DFT results

As2Te5 (space group Fdd2) was studied in DFT-PBEsol, where its cell volume per atom equals 37.1 Å³/atom.

Within r2SCAN+rVV10, yttrium zinc germanide (YZn2Ge) (space group P4/mmm) (+0.8% (001) biaxial strain) is found to have a theoretical energy gap of 0.00 eV.

Within DFT-PBEsol, Pb6SSe5 (space group C2/m) is found to have a Debye temperature (elastic) of 209.5 K.

Within PET-OMAD-S+D3(BJ) (machine-learned potential), Br3ClHgNa2 (space group Amm2) is found to have a Voigt–Reuss–Hill shear modulus of 9.82 GPa, a Young's modulus (Voigt–Reuss–Hill average) of 25.08 GPa, a maximum zone-centre vibrational frequency of the computational cell of 228.5 cm-1, an alloy formation enthalpy from the Cmmm parent compounds Na2HgBr4 and Na2HgCl4 of 6.705 meV/atom, a Hill-averaged Poisson ratio of 0.277 and an isotropic aggregate V_P of 2.601 km s⁻¹.